compound, space group, case, theory, remark, E_surf [J/m2]
(101)-oriented Ga3Ra3N5 surface, "C2/c, monoclinic", -, DFT-r2SCAN, -, 0.7
(111)-oriented half-Heusler BiPtSc surface, -, -, DFT-r2SCAN, -, 1.3
(310)-oriented Nb4Sr3KO12 surface, "Im-3m, cubic", -, DFT-r2SCAN, -, 1.4
(101)-oriented Al2CS surface, "I-42d, tetragonal", -, r2SCAN+rVV10, may be polar, 2.0
TiVW2, Immm, (100) surface, DFT-r2SCAN, -, 3.0
(010)-oriented Na2GeSe3 surface, "P2_1/c, monoclinic", -, DFT-r2SCAN, -, 0.2
BiRhS, P213, (110) surface, r2SCAN+rVV10, -, 1.3
(110)-oriented K2GeTe4 surface, "P2_1/c, monoclinic", -, DFT-r2SCAN, -, 0.1
SbAsS3, Pnma, (103) surface, r2SCAN+rVV10, -, 0.2
(0001)-oriented Ni6Ti7 surface, "R-3m, rhombohedral", -, DFT-r2SCAN, -, 2.1
NaLiSi2O5·2H2O, C2/c, (100) surface, DFT-r2SCAN, may be polar, 2.6
(22-1)-oriented SnZnCu2Te2Se2 surface, "C2, monoclinic", -, r2SCAN+rVV10, -, 0.5